Calculated properties

When LaIrO3 (Pnma) is calculated with r²SCAN, the 44 component of the elastic stiffness tensor in Voigt notation is 32.0 GPa, the 55 component of the elastic stiffness tensor in Voigt notation is 113 GPa and the 66 component of the elastic stiffness tensor in Voigt notation is 59.4 GPa.

We ran r2SCAN+U on La2CoO5 (P1, triclinic) and found that its 44 component of the elastic stiffness tensor in Voigt notation is 47.2 GPa, its 55 component of the elastic stiffness tensor in Voigt notation is 46.6 GPa, its 66 component of the elastic stiffness tensor in Voigt notation is 43.8 GPa, its 14 component of the elastic stiffness tensor in Voigt notation is 0.5 GPa, its 15 component of the elastic stiffness tensor in Voigt notation is 3.5 GPa and its 16 component of the elastic stiffness tensor in Voigt notation is 3.1 GPa.